Br|Ge1Si4|H at −2.6% strain with 12×10¹² electrons per cm² was studied in our DFT code (LDA, charged gate), where its bandgap Stark shift equals 146 meV and its capacitive equivalent oxide thickness (CET) equals 1.49 nm.

Within VASP (PBE, rigid bands), Br|Si4|Cl at −1% strain with 22×10¹² holes per cm² is found to have a bandgap Stark shift of -31 meV, a V_G of -2.14 V and a capacitive equivalent oxide thickness (CET) of 1.50 nm.

H|Ge4|F with 5×10¹² holes per cm² was studied in VASP (PBE, rigid bands), where its bandgap Stark shift equals -79 meV, its V_G equals 0.00968 V and its capacitive equivalent oxide thickness (CET) equals 1.86 nm.

Within VASP (PBE, rigid bands), the H–Ge1Si1–Cl film strained by +1% at an areal hole concentration of 1.65×10¹³ cm⁻² is found to have a bandgap Stark shift of 11 meV.

Within Quantum ESPRESSO (PBE, charged gate), Br/Ge2/CH3 under 2.5% compressive strain with an electron density of 1.2×10¹³ cm⁻² is found to have a bandgap Stark shift of 8 meV, a V_G of 1.00 V and a capacitive equivalent oxide thickness (CET) of 1.36 nm.

Within VASP (PBE, rigid bands), CN|Si1Ge1|H with 6×10¹² electrons per cm² is found to have a bandgap Stark shift of -32 meV, a V_G of -2.42 V and a capacitive equivalent oxide thickness (CET) of 1.81 nm.

Within Quantum ESPRESSO (PBE, charged gate), H|Ge2|F at +0.8% strain with 6×10¹² holes per cm² is found to have a bandgap Stark shift of -48 meV.

H|Si5|NC at +1.5% strain with 12×10¹² electrons per cm² was studied in VASP (PBE, rigid bands), where its bandgap Stark shift equals -94 meV, its V_G equals 1.69 V and its capacitive equivalent oxide thickness (CET) equals 1.84 nm.

CCH|Si1Ge3|H at +0.5% strain with 4×10¹² electrons per cm² was studied in our DFT code (LDA, charged gate), where its bandgap Stark shift equals -38 meV, its V_G equals 2.06 V and its capacitive equivalent oxide thickness (CET) equals 2.59 nm.

H|Si4|Cl at +1% strain with 24.5×10¹² holes per cm² was studied in Quantum ESPRESSO (PBE, charged gate), where its bandgap Stark shift equals -77 meV.

Br|Si3Ge1|CH3 at +1% strain with 5×10¹² holes per cm² was studied in VASP (PBE, rigid bands), where its bandgap Stark shift equals -131 meV.

the H–Ge1Si1Ge1–H slab (ε = +0.5%, n_e = 4×10¹² cm⁻²) was studied in Quantum ESPRESSO (PBE, charged gate), where its bandgap Stark shift equals -22 meV, its V_G equals 1.18 V and its capacitive equivalent oxide thickness (CET) equals 2.01 nm.

Within DFT (r2SCAN), Br|Si3|H with 25×10¹² holes per cm² is found to have a bandgap Stark shift of 31 meV and a capacitive equivalent oxide thickness (CET) of 1.38 nm.

Within our DFT code (LDA, rigid bands), Br|Ge2|H at −2.2% strain with 15×10¹² electrons per cm² is found to have a bandgap Stark shift of 26 meV.

Within VASP (PBE, rigid bands), CH3/Ge2Si1/H with a hole density of 8×10¹² cm⁻² under 1.5% tensile strain is found to have a bandgap Stark shift of 47 meV and a capacitive equivalent oxide thickness (CET) of 1.73 nm.

Within our DFT code (LDA, charged gate), Cl|Ge3Si1|Cl with 10×10¹² electrons per cm² is found to have a bandgap Stark shift of 51 meV and a V_G of -0.255 V.

the H/Si4Ge2/methyl film with an areal electron concentration of 15.5×10¹² cm⁻² was studied in Quantum ESPRESSO (PBE, charged gate), where its bandgap Stark shift equals -208 meV.

H/Ge2Si2/CN under 3% tensile strain at a hole density of 1.45×10¹³ cm⁻² was studied in our DFT code (LDA, rigid bands), where its bandgap Stark shift equals 19 meV.

CH3|Si1Ge2Si1|NC at −2% strain with 19×10¹² electrons per cm² was studied in our DFT code (LDA, charged gate), where its bandgap Stark shift equals -70 meV, its V_G equals 3.15 V and its capacitive equivalent oxide thickness (CET) equals 1.56 nm.

Within VASP (PBE, rigid bands), H|Si1Ge1|CH3 at −1% strain with 5×10¹² holes per cm² is found to have a bandgap Stark shift of -68 meV.

H/Ge3Si2/H (strain ε = −1%, electron density n_s = 1.5×10¹³ cm⁻²) was studied in VASP (PBE, rigid bands), where its bandgap Stark shift equals 137 meV, its V_G equals 2.03 V and its capacitive equivalent oxide thickness (CET) equals 1.75 nm.

Within DFT (r2SCAN), the Br–Si3–H structure stretched by 1.5% at a 2D electron density of 16×10¹² cm⁻² is found to have a bandgap Stark shift of 33 meV and a capacitive equivalent oxide thickness (CET) of 1.45 nm.

CH3|Ge4Si2|Br with 20×10¹² electrons per cm² was studied in VASP (PBE, rigid bands), where its bandgap Stark shift equals 161 meV and its capacitive equivalent oxide thickness (CET) equals 1.73 nm.

Within Quantum ESPRESSO (PBE, charged gate), CN|Ge1Si1Ge3Si1|F at −3% strain with 18×10¹² electrons per cm² is found to have a bandgap Stark shift of -84 meV, a V_G of -2.03 V and a capacitive equivalent oxide thickness (CET) of 1.76 nm.